| Compound | Symmetry | Case | Theory | Result |
|---|---|---|---|---|
| LaIr2Al2 | P4/nmm | (100) surface, 8.5 Å film | r2SCAN+D3(BJ) | work function Φ 3.98 eV |
| Ti6IrCu | Pm-3 | - | LDA | DOS near E$_{F}$ (about ±0.4 eV) 1.371 states/eV per atom |